clean tungsten (110) surface, reaction MoF6 → MoF5* + F* at a full inhibitor layer of aniline (bound by aniline → C6H6N* + ½ H2; 2.0 per nm²), 10 Pa gas pressure, 1.48 nm² cell by transition-state theory on rev-vdW-DF2//r²SCAN+rVV10 (remark: not checked against measurements; an unconfirmed saddle; with estimated vibrations) -> Arrhenius activation energy Ea with the adsorbed state as initial state, T = 400 °C 0.36 eV, common logarithm of the forward reaction rate coefficient (per second, from the adsorbed state) at 400 °C 10.5, lg of the reactive collision probability at the surface at 400 °C 0.0
clean TiN (100) facet, reaction Mo(MeCp)(CO)2(NO) → O* + C8H7MoNO2* (Mo(MeCp)(CO)2(NO) = dicarbonyl(methylcyclopentadienyl)(nitrosyl)molybdenum) at a full inhibitor layer of acetylacetone (enol) (bound by Hacac → C5H7O2* + ½ H2; 3.4 per nm²), 10 Pa gas pressure, 1.78 nm² cell by transition-state theory on rev-vdW-DF2//r²SCAN+rVV10 (remark: not checked against measurements; its electronic state is in doubt; with estimated vibrations) -> Arrhenius activation energy Ea with the adsorbed state as initial state, T = 250 °C 2.05 eV, common logarithm of the forward reaction rate coefficient (per second, from the adsorbed state) at 250 °C -9.2
amorphous SiO2 with 4.1 OH per nm², reaction Mo(CO)6 → Mo(CO)5* + CO at a full inhibitor layer of benzotriazole (bound by benzotriazole + OH* → C6H4N3* + H2O; 2.1 per nm²), 1.45 nm² cell, gas at 10 Pa by transition-state theory on ωB97M-V//r²SCAN+rVV10 (remark: not checked against measurements; one patch of a glass that a learned potential made; the slab has a lower form; with estimated vibrations) -> Arrhenius activation energy Ea with the adsorbed state as initial state, T = 250 °C 1.33 eV, common logarithm of the forward reaction rate coefficient (per second, from the adsorbed state) at 250 °C -0.6, log10 of the back-reaction rate constant in s⁻¹ at 250 °C 7.0, Arrhenius-form activation energy for release of the gaseous product from the surface at 250 °C 0.14 eV, decadic logarithm of the rate constant for release of the gaseous product from the surface in s⁻¹ at 250 °C 12.2, lg of the reactive collision probability at the surface at 250 °C -10.6
clean ruthenium (0001) surface, reaction Ru(chd)(CO)3 → C9H7O3Ru* + H* (by C-H scission; Ru(chd)(CO)3 = tricarbonyl(1,3-cyclohexadiene)ruthenium) at a full inhibitor layer of acetic acid (bound by AcOH → C2H3O2* + ½ H2; 7.6 per nm²), less one molecule per cell,, 10 Pa gas pressure, 1.57 nm² cell by transition-state theory on r²SCAN+rVV10 (remark: not checked against measurements; with estimated vibrations) -> Arrhenius activation energy Ea with the adsorbed state as initial state, T = 250 °C 1.65 eV, log10(ν / s⁻¹) of the reaction out of the adsorbed state at 250 °C 10.2, common logarithm of the forward reaction rate coefficient (per second, from the adsorbed state) at 250 °C -5.7, lg of the reactive collision probability at the surface at 250 °C -19.8
amorphous Si3N4 with 4.3 NH2 and 4.3 NH per nm², carrying the product of Ru(chd)(CO)3 → Ru(chd)(CO)2* + CO, reaction Ru(chd)(CO)2* + H2 → Ru(chd)(CO)2(H2) (which leaves the surface), 1.16 nm² cell, gas at 10 Pa by transition-state theory on rev-vdW-DF2//r²SCAN+rVV10 (remark: not checked against measurements; its edge-sharing tetrahedra may be unusually reactive; one patch of a glass that a learned potential made; the slab has a lower form) -> Arrhenius activation energy Ea with the adsorbed state as initial state, T = 250 °C 0.86 eV, common logarithm of the forward reaction rate coefficient (per second, from the adsorbed state) at 250 °C 4.2, log10 of the back-reaction rate constant in s⁻¹ at 250 °C 8.8, lg of the reactive collision probability at the surface at 250 °C -8.1
OH-terminated amorphous HfO₂ (6.7 OH nm⁻²), reaction [C2H3O2]* + Hf(MeCp)2Me(OMe) → Me* + [C2H3O2]Hf(MeCp)2(OMe)* (Hf(MeCp)2Me(OMe) = methoxo(methyl)bis(methylcyclopentadienyl)hafnium) at a full inhibitor layer of acetic acid (bound by AcOH + OH* → C2H3O2* + H2O; 6.7 per nm²), 10 Pa gas pressure, 1.19 nm² cell by transition-state theory on ωB97M-V//r²SCAN+rVV10 (remark: not checked against measurements; one patch of a glass that a learned potential made; other bonds change too; with estimated vibrations) -> Arrhenius activation energy Ea with the adsorbed state as initial state, T = 250 °C 1.91 eV, common logarithm of the forward reaction rate coefficient (per second, from the adsorbed state) at 250 °C -7.6, log10 of the back-reaction rate constant in s⁻¹ at 250 °C 10.7, log10 of the forward turnover frequency in s⁻¹ at 250 °C, neglecting the reverse reaction -13.5
OH-terminated amorphous Al₂O₃ (7.2 OH nm⁻²), reaction C2H5O* + H2 → C2H6O + H* at a full inhibitor layer of iodoethane (bound by EtI + H* → C2H5* + HI; 4.5 per nm²), 10 Pa gas pressure, 1.11 nm² cell by transition-state theory on HSE06-D3(BJ)//r²SCAN+rVV10 (remark: r2SCAN+rVV10 missed its lab check on layers' densities and losses; a lower path may exist; one patch of a glass that a learned potential made; the slab has a lower form) -> Arrhenius activation energy Ea with the adsorbed state as initial state, T = 250 °C 1.65 eV, common logarithm of the forward reaction rate coefficient (per second, from the adsorbed state) at 250 °C -5.9, log10 of the back-reaction rate constant in s⁻¹ at 250 °C 12.5, lg of the reactive collision probability at the surface at 250 °C -18.7
clean copper (111) surface, reaction RuO4 → RuO4* (between the inhibitors) at a full inhibitor layer of butanoic acid (bound by nPrCOOH → C4H7O2* + ½ H2; 6.1 per nm²), less one molecule per cell,, 10 Pa gas pressure, 1.48 nm² cell by transition-state theory on rev-vdW-DF2//r²SCAN+rVV10 (remark: not checked against measurements; from a constrained structure, not a true saddle; the adsorbed precursor is ionized, so this holds only at about one per cell; the inhibitors move aside, over an unknown barrier; the top may be a constrained point on the way into the layer; with estimated vibrations) -> Arrhenius activation energy Ea with the adsorbed state as initial state, T = 250 °C 0.33 eV, common logarithm of the forward reaction rate coefficient (per second, from the adsorbed state) at 250 °C 8.9
OH-terminated amorphous Ta₂O₅ (4.7 OH nm⁻²), reaction O-H* + Hf(NO3)4 → O-Hf(NO3)3* + HNO3, 10 Pa gas pressure, 1.27 nm² cell by transition-state theory on optB88-vdW//r²SCAN+rVV10 (remark: r2SCAN+rVV10 missed its lab check on sticking probabilities; one patch of a glass that a learned potential made; the saddle may be that of another motion; the slab has a lower form) -> Arrhenius activation energy Ea with the adsorbed state as initial state, T = 250 °C 1.24 eV, common logarithm of the forward reaction rate coefficient (per second, from the adsorbed state) at 250 °C 1.9, log10 of the back-reaction rate constant in s⁻¹ at 250 °C 11.9, lg of the reactive collision probability at the surface at 250 °C 0.0
bare Mo(110), reaction [C4H9S]* + TaCl5 → Cl* + [C4H9S]TaCl4 at a full inhibitor layer of butanethiol (bound by BuSH → C4H9S* + ½ H2; 5.9 per nm²), 1.54 nm² cell, gas at 10 Pa by transition-state theory on r²SCAN+rVV10 (remark: not checked against measurements; an inhibitor lifts off the surface, over an unknown barrier; from a constrained structure, not a true saddle; includes a rearrangement of the surface; the top may be a constrained point on the way into the layer; with estimated vibrations) -> Arrhenius activation energy Ea with the adsorbed state as initial state, T = 400 °C 2.13 eV, log10(ν / s⁻¹) of the reaction out of the adsorbed state at 400 °C 12.6, common logarithm of the forward reaction rate coefficient (per second, from the adsorbed state) at 400 °C -3.3, log10 of the back-reaction rate constant in s⁻¹ at 400 °C 10.7, lg of the reactive collision probability at the surface at 400 °C -15.2